First-principles data

SCAN gives body-centered cubic Al (at 5 GPa) a DOS near E_F (about ±0.2 eV) of 0.401 states/eV per atom and an average v_F of 16.38 10⁵ m/s.

revTPSS gives Ta4Mo3 [I4/mmm, No. 139] (-2% uniaxial strain parallel to [100]) a DOS near E_F (about ±0.2 eV) of 0.774 states/eV per atom, an elastic strain energy of 5.242 meV atom⁻¹ and a σ_uniaxial (tensile > 0) of -5.508 GPa.

DFT-r2SCAN predicts that Ni8N [Fm-3m, No. 225] (ferromagnetic (111) planes stacked antiferromagnetically) has a DOS near E_F (about ±0.2 eV) of 1.227 states/eV per atom and a largest atomic spin magnetic moment of 0.777 Bohr magnetons.

DFT-HSE06 gives Hf2Co6C [Fm-3m, No. 225] a DOS near E_F (about ±0.2 eV) of 0.204 states/eV per atom, a spin polarization P close to the Fermi level of 59.84 % and a largest atomic spin magnetic moment of 0.600 Bohr magnetons.

DFT-PBEsol gives RhNi5Cu4 [P4/mmm, No. 123] a DOS near E_F (about ±0.2 eV) of 1.387 states/eV per atom and a largest atomic spin magnetic moment of 0.429 Bohr magnetons.

DFT-r2SCAN predicts that CoCu5Ni2 [I4/mmm] has a DOS near E_F (about ±0.2 eV) of 0.647 states/eV per atom, a spin polarization P close to the Fermi level of -28.97 %, an arithmetic mean of the Voigt and Reuss shear moduli of 65.65 GPa, a Young's modulus (Voigt–Reuss–Hill average) of 175.2 GPa, an elastic constant C11 of 226.2 GPa and an elastic constant C12 of 140.1 GPa.

rev-vdW-DF2 gives AuPTe2 [Pm, No. 6] a DOS near E_F (about ±0.2 eV) of 0.357 states/eV per atom, an average v_F of 5.819 10⁵ m/s, an arithmetic mean of the Voigt and Reuss shear moduli of 13.01 GPa, a Young's modulus (Voigt–Reuss–Hill average) of 32.83 GPa and a VRH Poisson's ratio of 0.262.

mBEEF predicts that Ca2LiZn3Al4 [P-4m2] (remark: doubtful) has a DOS near E_F (about ±0.2 eV) of 0.379 states/eV per atom.

DFT (LDA) gives L12 Pt3Ag [Pm-3m] (+0.5% uniaxial strain along [110]) (remark: doubtful) a DOS near E_F (about ±0.2 eV) of 0.952 states/eV per atom.

DFT (LDA) gives hcp Mg [P63/mmc, No. 194] ((0001) plane strained biaxially by +3%) a DOS near E_F (about ±0.2 eV) of 0.396 states/eV per atom and an average v_F of 10.15 10⁵ m/s.

DFT-PBEsol gives Zn2AlO4 [I4/mmm, No. 139] a DOS near E_F (about ±0.2 eV) of 0.731 states/eV per atom.

DFT-HSE06 predicts that SbTeSe3 [P21/m, No. 11] (at 1.5 GPa) (remark: doubtful: the cell's symmetry or starting geometry may have kept it from a lower structure) has a DOS near E_F (about ±0.2 eV) of 0.310 states/eV per atom.

OFR2 predicts that FeCo4Ga5 [P4/mmm] has a DOS near E_F (about ±0.2 eV) of 0.493 states/eV per atom, a spin polarization P close to the Fermi level of -10.53 % and a largest atomic spin magnetic moment of 2.205 Bohr magnetons.

DFT-PBEsol gives Y4PtAl3 [Pmm2, No. 25] ((010) plane strained biaxially by -4.5%) a DOS near E_F (about ±0.2 eV) of 0.864 states/eV per atom, an elastic strain energy of 39.15 meV atom⁻¹ and a ⟨σ_∥⟩ (tension positive) of -6.330 GPa.

TM gives ScAuCd [P4/mmm, No. 123] a DOS near E_F (about ±0.2 eV) of 0.492 states/eV per atom.

OFR2 gives TaPd [P4/mmm, No. 123] a DOS near E_F (about ±0.2 eV) of 0.749 states/eV per atom and an average v_F of 5.360 10⁵ m/s.